Calculated properties

r²SCAN + T-matrix and Boltzmann transport gives a substitutional Ge impurity at the C site (GeC) in 4H-carborundum in P6_3mc (polytype 4H, C h-site, defect charge +2, spin 2S = 2, no carrier-phonon scattering, orientational average) (remark: this method missed its lab check on dopants that give free carriers; the defect's scattering is probably a little low; leaves out scattering by the defect's spin or reorientation; rough, as it's largely extrapolated to long waves; rough, as its electronic state depends on the k-points; the force constants are rough; sensitive to a small gap between the defect's levels) a lattice thermal conductivity at room temperature for a defect concentration of 1 × 10²¹ cm⁻³ of 45.7 W/(m·K).